1. GaAl4P4As (No. 44), (010) surface, 9.7 Å film: HSE CBM depth below vacuum 4.31 eV
2. MgPb4Se5 (No. 12), (100) surface, 6.1 Å film: HISS+SOC CBM depth below vacuum 3.80 eV
3. Ga3AlN2As2 (Cm), (010) surface, 8.9 Å film: r2SCAN+SOC CBM depth below vacuum 4.30 eV
4. LiPoO2Br (P21/m), (001) surface, 21.5 Å film: SG4 CBM depth below vacuum 3.83 eV
5. ordered InP0.75Sb0.25 (No. 160), (11-20) surface, 8.5 Å film: GGA-PBEsol CBM depth below vacuum 3.95 eV
6. Fr2Zn2Te3 (No. 12), (010) surface, 8.9 Å film: HSE (remark: doubtful: the cells may differ in a second way, such as a distortion that only some of them made, so their differences needn't come from the stated change) CBM depth below vacuum 2.38 eV
7. In2Ga2AlSb5 (No. 119), (100) surface, 8.9 Å film: WC CBM depth below vacuum 3.82 eV
8. lithium arsenide (No. 194), (0001) surface, 3.9 Å film: PBEsol+D3(BJ) CBM depth below vacuum 1.24 eV
9. LiC2HO2 (No. 2), (110) surface, 8.9 Å film: mTASK CBM depth below vacuum 2.59 eV
10. PtTeSe4 (No. 2), nanosheet, 2 layers: rVV10 CBM depth below vacuum 4.84 eV
11. rhombohedral KO3I, (11-20) surface, 9.2 Å film: r²SCAN CBM depth below vacuum 2.75 eV
12. In2B2PAs3 (No. 8), (010) surface, 5.6 Å film: DFT-LDA CBM depth below vacuum 4.96 eV
13. In2Ga2AlAs5 (I-4m2), (100) surface, 6.2 Å film: HSE CBM depth below vacuum 4.59 eV
14. SnGeBi2Se5 (No. 8), (010) surface, 5.8 Å film: HSE CBM depth below vacuum 3.32 eV
15. RaBiO2I (No. 63), (100) surface, 6.2 Å film: HSE CBM depth below vacuum 3.42 eV
16. zinc molybdate (No. 13), (001) surface, 4.9 Å film: TASK CBM depth below vacuum 3.89 eV